{"compound": "P-3m1 La2O2S(0001) on Fm-3m PbS(111)", "method": "r²SCAN+rVV10 with HSE06 band edges", "valence-band edge of La2O2S above that of PbS [eV]": -1.53}
{"compound": "ZrSi2 on Si(001), with segregated Ti", "method": "r²SCAN with HSE06 band edges", "remark": "this method failed its lab check", "electron barrier height [eV]": 0.34, "hole barrier height [eV]": 0.78}